crystal  functional  remark  result
tetragonal GeO2 (100)/tetragonal Rb2HgO2 (001) interface  r²SCAN+rVV10  -  ideal work of separation (W_sep) 0.37 J m-2; minimum distance across the interface d_min 3.07 angstrom; interface dipole barrier 2.63 eV
Re (0001)/ZrO2 (100) (polar orthorhombic hafnia structure) stack  r²SCAN+rVV10  this method failed a lab check: a work of adhesion's change between two substrates  separation work 1.79 J m-2; work of adhesion (lesser of the work of separation and twice the metal surface energy) 1.79 J m-2; wetting angle 116 degrees
rhombohedral Th3N4 (0001)/hexagonal CaAgP (0001) interface  r²SCAN+rVV10  -  ideal work of separation (W_sep) 1.09 J m-2; minimum distance across the interface d_min 2.35 angstrom; interface dipole barrier 0.14 eV
cubic LiZn (111)/hexagonal Si3N4 (10-10) interface  r²SCAN+rVV10  this method failed a lab check: work of separation  ideal work of separation (W_sep) 2.45 J m-2
orthorhombic FeSe2 (101)/α-Ge3N4 (10-10) interface  r²SCAN+rVV10  -  ideal work of separation (W_sep) 0.79 J m-2; minimum distance across the interface d_min 1.79 angstrom; interface dipole barrier -1.01 eV
tetragonal TiAl (101)/wurtz-kesterite Ag2ZnSiS4 (010) interface  r²SCAN+rVV10  this method failed a lab check: work of separation  ideal work of separation (W_sep) 1.50 J m-2
CuZn (110)/Sr-terminated SrSnO3 (010) (orthorhombic perovskite type) stack  r²SCAN+rVV10  this method failed a lab check: a work of adhesion's change between two substrates  separation work 0.77 J m-2; work of adhesion (lesser of the work of separation and twice the metal surface energy) 0.77 J m-2; wetting angle 122 degrees
Ag (001)/Mg2SiO4 (100) (olivine type) stack  r²SCAN+rVV10  this method failed a lab check: a work of adhesion's change between two substrates  separation work 0.85 J m-2; work of adhesion (lesser of the work of separation and twice the metal surface energy) 0.85 J m-2; wetting angle 110 degrees
Pm-3m CoAl(110) on P42/mcm AgTaF6(102)  r²SCAN+rVV10  this method failed a lab check: work of separation  ideal work of separation (W_sep) 1.08 J m-2
I-4 Ni3P(110) on Pnma IrSi(101)  r²SCAN+rVV10  -  ideal work of separation (W_sep) 3.06 J m-2; minimum distance across the interface d_min 2.19 angstrom; contact potential difference Φ(film) − Φ(substrate) -0.35 eV
cubic SrMg (110)/A15 Nb3Au (110) interface  r²SCAN+rVV10  -  ideal work of separation (W_sep) 2.27 J m-2; minimum distance across the interface d_min 2.95 angstrom; contact potential difference Φ(film) − Φ(substrate) -1.29 eV
P-3m1 TiSe2(0001) on P4/mmm MnIr(110)  r²SCAN+rVV10  -  ideal work of separation (W_sep) 1.74 J m-2; minimum distance across the interface d_min 2.42 angstrom; contact potential difference Φ(film) − Φ(substrate) 0.78 eV